| crystal | symmetry | case | method | computed band gap E_g [eV] |
|---|---|---|---|---|
| orthorhombic CoMnB2 | Pmc21, no. 26 | at a pressure of 6 GPa | SCAN | 0.00 |
| monoclinic Te2PtS6 | C2/m, no. 12 | uniaxial strain ε = +0.75% along [010] | HSE06+D3 | 1.35 |